Simulation summary

Task: estimate the HSE06 (partly with r²SCAN force constants) + T-matrix and Boltzmann transport result for W_Ge in rutile GeO2 (charge state +1, 1 unpaired electron, free-carrier scattering neglected, defect concentration 1 × 10²⁰ cm⁻³) (remark: the same calculation in r2SCAN missed its lab check on dopants that give free carriers; the defect's scattering is probably a little low; leaves out scattering by the defect's spin or reorientation).
Answer: mean phonon-defect scattering rate from the force-constant change alone (1.5 THz) 0.13 ns⁻¹, mean phonon-defect scattering rate from the force-constant change alone (2 THz) 0.35 ns⁻¹, mean phonon-defect scattering rate from the force-constant change alone (3 THz) 1.7 ns⁻¹, mean phonon-defect scattering rate from the force-constant change alone (4 THz) 12 ns⁻¹, mean phonon-defect scattering rate from the force-constant change alone (6 THz) 29 ns⁻¹ and mean phonon-defect scattering rate from the force-constant change alone (8 THz) 23 ns⁻¹

Task: estimate the optB88-vdW//rev-vdW-DF2 result for SiH2I2 adsorbed on Si-terminated IrSi(011) (axes b < a < c) precovered with 8.9 Cl per nm² (1.57 nm² cell) (remark: the same calculation in rev-vdW-DF2 missed its lab check on clean surfaces; it may split as it lands).
Answer: adsorption energy (negative if bound) -0.59 eV

Task: estimate the r2SCAN result for ScAl3 (Pm-3m) (AuCu₃-type structure, shear strain on (001) in [100], with all other stresses allowed to relax).
Answer: stiffness of the softest long-wavelength acoustic wave (at 17.5% shear strain) 13.1 GPa and stiffness of the softest long-wavelength acoustic wave (at 21% shear strain) 12.6 GPa

Q: What does HSE06 give for La on Hf's site next to N on O's site in HfZrO4 (Pc) (polar orthorhombic phase, Hf and Zr in alternate (001) planes, charge +1, spin 1/2, on the O site with 2 Hf and 2 Zr at a mean 2.19 Å, about C1 symmetry, nucleus: O with 2 Hf at 2.11 to 2.25 Å and 2 Zr at 2.16 to 2.38 Å, 2.63 Å from the atom with the most spin) (remark: this charge is never the stable one)?
A: The principal ¹⁷O hyperfine value (smallest in size) is -0.04 MHz, the principal ¹⁷O hyperfine value (middle in size) is -0.13 MHz, the principal ¹⁷O hyperfine value (largest in size) is -8.72 MHz and the core-polarization part of the isotropic ¹⁷O hyperfine coupling is 2.10 MHz.

Task: estimate the ωB97M-V//r²SCAN+rVV10 result for the reaction Mg* + 2 F* + Al(CH3)3(g) → Mg vacancy + MgF(CH3)(g) + AlF(CH3)2(g) at a top Mg atom (originally bonded to 3 O and 3 F) on fluorinated MgO(111), with 13.1 F per nm² (lateral cell area of 1.22 nm²) (remark: r2SCAN+rVV10 missed its lab check on which materials etch).
Answer: overall reaction energy per atom removed 6.81 eV

Q: What does RPBE on rescaled PBEsol geometries give for a free-standing (111) slab, 0.41 nm thick, of AlCo (Pm-3m) (5 atomic planes, both outermost planes Al, [1-21] transport at 300 K) (remark: not checked against measurements)?
A: The ratio to the bulk's conductivity (at the same constant relaxation time) is 1.01.

Q: What does HSE06 on r²SCAN geometries give for an O atom (bonded to 1 In, 1 Ga and 1 Zn; to 1 In, 1 Ga and 2 Zn without the defect; 3.23 Å from the defect) at an O vacancy with one H 2.7 Å away (charge -1; as H on metal; the missing O was bonded to 1 In and 2 Zn; the metals nearest to the vacant site are Zn at 1.2 Å, Zn at 1.8 Å, In at 2.3 Å, Ga at 2.9 Å and Ga at 2.9 Å) in amorphous-phase InGaZnO4 (remark: such values missed their lab check; a learned potential made the glass; metals trap two of the electrons, and in HSE06 such forms are almost never as stable as charge +1)?
A: The quadrupole coupling C_Q of ¹⁷O is 4.66 MHz.

Task: estimate the BEEF-vdW on rev-vdW-DF2 geometries result for an ordered monolayer of the carboxylic acid C9H18O2 (R-COOH → RCOO* + ½ H2, R = octyl) on clean W(110) single-crystal surface (Γ = 4.72 molecules nm⁻², 1/cell) (remark: this kind of calculation missed its lab check; such changes were mostly too negative; a carboxylate has bent over, and binds through its carbon too).
Answer: change in work function on coating -1.06 eV

Task: estimate the binary-encounter-Bethe (BEB) theory on G0W0 levels//ωB97X-D3(BJ) result for gaseous AlH2(PH3) (name: dihydrido(phosphine)aluminium) (remark: not checked against measurements).
Answer: total electron-impact ionization cross section at 8 eV 0.386 Å², total electron-impact ionization cross section at 10 eV 0.977 Å², total electron-impact ionization cross section at 12 eV 1.81 Å², total electron-impact ionization cross section at 15 eV 3.28 Å², total electron-impact ionization cross section at 20 eV 5.86 Å² and total electron-impact ionization cross section at 30 eV 8.70 Å²

Task: estimate the r²SCAN ΔSCF on r²SCAN+rVV10 geometries result for an N atom (in C6H14N; bonded to 2 C, and to Ti of the surface) of the adsorbed product of the step SiH3(NiPr2) → SiH3* + NiPr2* on clean TiN(100) (adsorbed at a surface density of 0.86 × 10¹⁴ per cm²) (remark: not checked against measurements; the product may have lower forms).
Answer: core-level N 1s binding-energy shift (relative to N bonded to 2 C and Si in gaseous SiH3(NiPr2), after adding the adsorbate-free surface's work function) -3.28 eV, initial-state part of the N 1s shift (relative to N bonded to 2 C and Si in gaseous SiH3(NiPr2), after adding the adsorbate-free surface's work function) -0.66 eV and final-state (screening) part of the N 1s shift (relative to N bonded to 2 C and Si in gaseous SiH3(NiPr2), after adding the adsorbate-free surface's work function) -2.62 eV

Task: estimate the HSE06 result for the La_Zr-H_i associate in monoclinic ZrO2 (P21/c) (charge +1, spin 1/2, about C1 symmetry, nucleus: O with 2 Zr at 2.06 to 2.13 Å, 1 O at 2.10 Å and 1 La at 2.35 Å, with the most spin) (remark: a lower, rearranged state exists).
Answer: isotropic ¹⁷O hyperfine coupling a -58.8 MHz, axial ¹⁷O hyperfine coupling b (A∥ = a + 2b) -80.9 MHz, quadrupole coupling eQVzz/h of ¹⁷O -8.19 MHz, field-gradient asymmetry η 0.28, net spin on the atom (in its Voronoi cell) 0.491 electrons and net s spin on the atom (in its PAW sphere) 0.010 electrons

Task: estimate the r²SCAN+rVV10//rev-vdW-DF2 result for AlI3/Al-terminated Al3Ti(110) with an Cl precoverage of 10.0 nm⁻² (simulation cell of 1.4 nm² in the surface plane) (remark: the same calculation in rev-vdW-DF2 missed its lab check on clean surfaces; the surface itself rearranges; an adsorbed state may be short-lived; it may split as it lands; the layer has a lower arrangement that the search missed; may include a further rebuilding of the surface; it binds differently on the clean surface).
Answer: change in adsorption energy from the clean surface (positive if weaker) 1.51 eV